Calculated properties

When gaseous AlMe2(SiCl3) is calculated with PBE0-D3(BJ), the distance from the central Al to the ligand C atom is 1.945 Å, the distance from the central Al to the ligand Si atom is 2.465 Å, the IAO partial charge of the central Al atom is 0.92 e and the Bader charge of the central Al atom is 2.21 e. We ran ωB97X-D3(BJ) on the reactant complex of the gas-phase protolysis Al(CH3)3 + CH3OH → Al(CH3O)(CH3)2 + CH4 (singlet) and found that its length of the Al–C bond that is cleaved in the reaction is 1.97 Å, its aluminum-carbon bond order from Mayer analysis for the bond that the reaction breaks is 1.03, its length of the H–O bond that is cleaved in the reaction is 0.97 Å, its hydrogen-oxygen bond order from Mayer analysis for the bond that the reaction breaks is 0.94, its d(Al–O) for the bond formed by the reaction is 2.02 Å and its aluminum-oxygen bond order from Mayer analysis for the bond that the reaction forms is 0.41. When the gas-phase reaction Al(CH3)3 + SiH3OH → Al(OSiH3)(CH3)2 + CH4 (second reactant: a molecular model of a lone silanol, in its smallest model; surface modeled: silica) is calculated with ωB97X-D3(BJ), the internuclear separation of the reacting Al–C bond in the first reactant is 1.96 Å, the Mayer bond order of the reacting Al-C bond in the first reactant is 1.05, the first reactant's Hirshfeld charge on aluminum is 0.59 e, the d(H–O) of the reacting bond in the second reactant is 0.96 Å and the Mayer bond order (MBO) of the reactive H–O bond in the second reactant is 0.94. When an intermediate of the gas-phase ligand exchange Al(CH3CH(CH3)O)(CH3)2 + AlCl3 → Al(CH3CH(CH3)O)(CH3)Cl + Al(CH3)Cl2 (singlet, both breaking and forming bonds present) is calculated with ωB97X-D3(BJ), the d(Al–C) for the bond formed by the reaction is 2.04 Å and the aluminum-carbon bond order from Mayer analysis for the bond that the reaction forms is 0.75. When the transition state of the gas-phase ligand exchange WH2Cp2 + AlH3 → WH3Cp + AlH2Cp (triplet path, step 1 of 2) is calculated with ωB97X-D3(BJ), the d(Al–C) for the bond formed by the reaction is 2.73 Å and the aluminum-carbon bond order from Mayer analysis for the bond that the reaction forms is 0.24. When the AlH(CH3)I···Al(CH3)I2 product complex formed by gas-phase ligand exchange between AlH(CH3)2 and AlI3 (multiplicity = 1) is calculated with ωB97X-D3(BJ), the d(Al–C) for the bond formed by the reaction is 1.93 Å and the aluminum-carbon bond order from Mayer analysis for the bond that the reaction forms is 1.17. When gaseous Al(C2H5)2(acac) (acac: acetylacetonate) is calculated with PBE0-D3(BJ), the central Al to ligand C bond distance is 1.963 Å, the central Al to ligand O bond distance is 1.847 Å, the IAO partial charge of the central Al atom is 1.21 e and the Bader charge on the central Al is 2.41 e. We ran PBE0-D3(BJ) on gaseous Al(N(CH3)2)2(CH3) and found that its central Al to ligand C bond distance is 1.952 Å, its central Al to ligand N bond distance is 1.782 Å, its IAO partial charge of the central Al atom is 1.16 e and its Bader charge on the central Al is 2.38 e. We ran ωB97X-D3(BJ) on the reactant complex of the gas-phase reaction Al(CH3CH(CH3)O)(CH3)2 + HOSiH2OSiH2OH → Al(OSiH2OSiH2OH)(CH3CH(CH3)O)(CH3) + CH4 (singlet; second reactant: a molecular model of a pair of neighbouring silanols; surface modeled: silica) and found that its length of the Al–C bond that is cleaved in the reaction is 1.96 Å, its aluminum-carbon bond order from Mayer analysis for the bond that the reaction breaks is 1.09, its length of the H–O bond that is cleaved in the reaction is 0.98 Å, its hydrogen-oxygen bond order from Mayer analysis for the bond that the reaction breaks is 0.89, its d(Al–O) for the bond formed by the reaction is 1.87 Å and its aluminum-oxygen bond order from Mayer analysis for the bond that the reaction forms is 0.58. When the product complex of the gas-phase ligand exchange Al(C2H5)3 + AlH3 → AlH(C2H5)2 + AlH2(C2H5) (singlet) is calculated with ωB97X-D3(BJ), the d(Al–C) for the bond formed by the reaction is 1.95 Å and the aluminum-carbon bond order from Mayer analysis for the bond that the reaction forms is 1.06. We ran PBE0-D3(BJ) on gaseous Al(CH3)2Cl and found that its central Al to ligand C bond distance is 1.941 Å, its central Al to ligand Cl bond distance is 2.114 Å, its IAO partial charge of the central Al atom is 1.14 e and its Bader charge on the central Al is 2.31 e. We ran ωB97X-D3(BJ) on an intermediate of the gas-phase ligand exchange Rh(C2H4)2Cp + AlCl3 → Rh(C2H4)2Cl + AlCpCl2 (singlet, both breaking and forming bonds present) and found that its d(Al–C) for the bond formed by the reaction is 2.03 Å and its aluminum-carbon bond order from Mayer analysis for the bond that the reaction forms is 0.94. When the reactant complex of the gas-phase ligand exchange Ru(MeCp)2 + AlH3 → RuH(MeCp) + AlH2(MeCp) (multiplicity = 1) is calculated with ωB97X-D3(BJ), the d(Al–C) for the bond formed by the reaction is 2.40 Å and the aluminum-carbon bond order from Mayer analysis for the bond that the reaction forms is 0.34. We ran ωB97X-D3(BJ) on gaseous AlMe(OH) (name: hydroxo(methyl)aluminium) and found that its interatomic distance d(Al-C) is 1.965 Å, its interatomic distance d(Al-O) is 1.711 Å and its C–Al–O valence angle is 115 degrees. We ran ωB97X-D3(BJ) on the reactant complex of the gas-phase reaction Al(CH3CH(CH3)O)(CH3)2 + cyclo[NHSiH2NHSiH2] → Al(NHSiH2NHSiH2CH3)(CH3CH(CH3)O)(CH3) (singlet; second reactant: a molecular model of a silazane ring of two Si; surface modeled: silicon nitride) and found that its length of the Al–C bond that is cleaved in the reaction is 1.97 Å, its aluminum-carbon bond order from Mayer analysis for the bond that the reaction breaks is 1.11, its length of the Si–N bond that is cleaved in the reaction is 1.80 Å, its silicon-nitrogen bond order from Mayer analysis for the bond that the reaction breaks is 0.90, its d(Al–N) for the bond formed by the reaction is 2.02 Å and its aluminum-nitrogen bond order from Mayer analysis for the bond that the reaction forms is 0.51. When the gas-phase reaction Al(CH3)3 + Si(OH)(OSiH3)3 → Al(CH3)2(OH) + Si(CH3)(OSiH3)3 (second reactant: a molecular model of a lone silanol; surface modeled: silica) is calculated with ωB97X-D3(BJ), the internuclear separation of the reacting Al–C bond in the first reactant is 1.96 Å, the Mayer bond order of the reacting Al-C bond in the first reactant is 1.05, the first reactant's Hirshfeld charge on aluminum is 0.59 e, the d(Si–O) of the reacting bond in the second reactant is 1.63 Å, the Mayer bond order (MBO) of the reactive Si–O bond in the second reactant is 1.34 and the Si Hirshfeld charge (reaction site, second reactant) is 0.61 e. We ran ωB97X-D3(BJ) on the reactant complex of the gas-phase ligand exchange Al(CH3)2Cl + Al(CH3)2Cl → Al(CH3)Cl2 + Al(CH3)3 (multiplicity = 1) and found that its length of the Al–C bond that is cleaved in the reaction is 1.94 Å, its aluminum-carbon bond order from Mayer analysis for the bond that the reaction breaks is 1.13, its length of the Al–Cl bond that is cleaved in the reaction is 2.30 Å, its aluminum-chlorine bond order from Mayer analysis for the bond that the reaction breaks is 0.62, its d(Al–Cl) for the bond formed by the reaction is 2.30 Å and its aluminum-chlorine bond order from Mayer analysis for the bond that the reaction forms is 0.62. We ran PBE0-D3(BJ) on gaseous Al(C2H5)2Cl and found that its central Al to ligand C bond distance is 1.952 Å, its central Al to ligand Cl bond distance is 2.116 Å, its IAO partial charge of the central Al atom is 1.09 e and its Bader charge on the central Al is 2.29 e. We ran ωB97X-D3(BJ) on gaseous AlMe(SiH3) (name: methyl(silyl)aluminium) and found that its interatomic distance d(Al-C) is 1.966 Å, its interatomic distance d(Al-Si) is 2.464 Å and its C–Al–Si valence angle is 119 degrees. When the transition state of the gas-phase ligand exchange RhCp(CO)2 + AlH3 → RhH(CO)2 + AlH2Cp (via the spin-singlet route) is calculated with ωB97X-D3(BJ), the d(Al–C) of the forming bond is 2.77 Å and the Mayer's bond order for the nascent aluminum-carbon bond is 0.16. We ran ωB97X-D3(BJ) on gaseous AlEtCl2 (name: dichloro(ethyl)aluminium) and found that its center–ligand internuclear distance R(Al–C) is 1.935 Å, its center–ligand internuclear distance R(Al–Cl) is 2.088 Å, its smallest C–Al–Cl bond angle is 121 degrees, its ∠(C–Al–Cl)_max is 122 degrees and its Cl–Al–Cl interatomic angle is 117 degrees. When an intermediate formed when In(CH3)3 undergoes gas-phase ligand exchange with Al(CH3)2Cl to yield In(CH3)2Cl and Al(CH3)3 (singlet, both breaking and forming bonds present) is calculated with ωB97X-D3(BJ), the d(Al–C) for the bond formed by the reaction is 2.11 Å and the aluminum-carbon bond order from Mayer analysis for the bond that the reaction forms is 0.68. We ran ωB97X-D3(BJ) on the reactant complex of the gas-phase ligand exchange Rh(CH2CHCH2)3 + AlH(CH3)2 → RhH(CH2CHCH2)2 + Al(CH2CHCH2)(CH3)2 (singlet) and found that its d(Al–C) for the bond formed by the reaction is 2.93 Å and its aluminum-carbon bond order from Mayer analysis for the bond that the reaction forms is 0.03. When gaseous Al(dmap)(CH3)2 (dmap: 1-dimethylamino-2-propoxide) is calculated with PBE0-D3(BJ), the central Al to ligand C bond distance is 1.971 Å, the central Al to ligand N bond distance is 2.073 Å, the central Al to ligand O bond distance is 1.758 Å, the IAO partial charge of the central Al atom is 1.17 e and the Bader charge on the central Al is 2.40 e.